First-principles data

(013)-oriented CaU2O6 surface in Immm, No. 71 by r2SCAN -> surface energy γ 0.78 J/m2
(21-30)-oriented hcp Hf surface by r2SCAN -> surface energy γ 2.08 J/m2
(211)-oriented Ba3Cu4Sb4 surface in Immm, No. 71 by r2SCAN -> surface energy γ 0.53 J/m2
Mo4Co2C in Fd-3m, (110) surface by r2SCAN -> surface energy γ 3.00 J/m2
(101)-oriented Th2SnN2 surface in I4/mmm, No. 139 by r2SCAN (remark: perhaps lowered by a distortion) -> surface energy γ 0.79 J/m2
(116)-oriented YPd5Al2 surface in I4/mmm, No. 139 by r2SCAN -> surface energy γ 1.65 J/m2
(001)-oriented Ag2CdSiTeS3 surface in Cm, No. 8 by r²SCAN+rVV10 -> surface energy γ 0.43 J/m2
(20-1)-oriented Hf4BN2 surface in C2/m, No. 12 by r2SCAN -> surface energy γ 2.15 J/m2
(001)-oriented BaMg(SeO3)2 surface in P21/c, No. 14 by r²SCAN+rVV10 -> surface energy γ 0.52 J/m2
Hf7Sn8GeO32 in Fmmm, (001) surface by r2SCAN -> surface energy γ 1.43 J/m2
In15AlSb16 in Cm, (001) surface by r²SCAN+rVV10 -> surface energy γ 0.49 J/m2
(110)-oriented K2ZnSiTe4 surface in I-42m, No. 121 by r2SCAN (remark: may be polar) -> surface energy γ 0.70 J/m2
(1-32)-oriented ScIn3Al8Sb12 surface in P1, No. 1 by r2SCAN -> surface energy γ 0.59 J/m2
(101)-oriented Ba2HfTiO6 surface in P4mm, No. 99 by r²SCAN+rVV10 -> surface energy γ 1.58 J/m2
Zr4TaAl3 in I4/mcm, (001) surface by PBEsol -> surface energy γ 2.06 J/m2
Li3Ni4CrO8 in C2/m, (100) surface by r2SCAN -> surface energy γ 0.91 J/m2